Crystal	Symmetry	Case	Method	Mean atomic volume [Å3/atom]
NiVGeSi	Pm	-	PBE	14
GaAl3N4	Cm	Cm order with 46% unlike pairs	PBEsol	11